First-principles data

crystal & space group & case & functional & remark & result \\
\hline
monoclinic Ga$_2$O$_3$ & - & interstitial oxygen paired with interstitial oxygen, charge -1, spin 1/2, about Ci symmetry, nucleus: Ga with 6 O at 1.94 to 2.11 Å, 4.26 Å from the atom with the most spin, mean of 2 alike & DD-PBE0 on HSE06 geometries & this charge is never the stable one & C$_Q$(⁶⁹Ga) -14.2 MHz; ∫(ρ↑ − ρ↓) dV over the atom's Voronoi cell 0.002 electrons \\
wurtzite GaN & - & manganese-on-gallium substitution, charge 0, spin 2, about C3v symmetry, nucleus: Ga with 4 N at 1.95 to 1.96 Å, 3.17 Å from the atom with the most spin, mean of 3 alike & DFT-HSE06 & - & C$_Q$(⁶⁹Ga) 3.47 MHz; nuclear quadrupole coupling asymmetry η 0.18; ∫(ρ↑ − ρ↓) dV over the atom's Voronoi cell 0.003 electrons; s-orbital spin population in the atom's PAW sphere 0.001 electrons \\
monoclinic InGaZnO$_4$ & P2/m & hafnium-on-indium substitution paired with a missing zinc atom, Ga and Zn ordered in rows, charge 0, spin 1/2, on the In site with 6 O at a mean 2.19 Å, about C1 symmetry, nucleus: Ga with 4 O at 1.84 to 1.88 Å, 2.42 Å from the atom with the most spin & DFT-HSE06 & this charge is never the stable one; the sign means little, as η is near 1 & C$_Q$(⁶⁹Ga) 14.4 MHz; nuclear quadrupole coupling asymmetry η 0.98 \\
rutile SnO$_2$ & - & gallium-on-tin substitution, charge 0, spin 1/2, about C2v symmetry, nucleus: Ga with 6 O at 1.90 to 2.20 Å, part of the defect, 2.2 Å from the atom with the most spin & DD-PBE0 on HSE06 geometries & - & C$_Q$(⁶⁹Ga) -10.3 MHz; ∫(ρ↑ − ρ↓) dV over the atom's Voronoi cell -0.006 electrons \\